Calculated properties

* a 5-layer stack of BN in Ab Bc Cb Bc Ca stacking, sites lettered from the bottom, anions in capitals: LDA (remark: not checked against measurements; the LDA lacks long-range dispersion) interlayer binding energy E_b per interface 10.17 meV Å⁻²
* 3-layer stack of α-In2Se3 (fourfold side down) in AbBcA BaAcB AbBcA stacking, sites lettered from the bottom, anions in capitals: r2SCAN+rVV10 (remark: not checked against measurements; rough, as the gap is nearly or fully closed) interlayer binding energy E_b per interface 16.60 meV Å⁻², electrostatic potential step Δφ across the slab (vacuum above minus below) -2968.0 mV, vertical 2D polarization (up is positive) -26.279 pC/m
* a 5-layer stack of MoS2 in AbA CaC AcA BaB AbA stacking, sites lettered from the bottom, anions in capitals: LDA (remark: not checked against measurements; the LDA lacks long-range dispersion) interlayer binding energy E_b per interface 12.72 meV Å⁻²
* few-layer WSe₂ (4 layers) with AbA CaC AcA CaC stacking order, sites lettered from the bottom, anions in capitals: LDA (remark: not checked against measurements; the LDA lacks long-range dispersion) interlayer binding energy E_b per interface 13.10 meV Å⁻²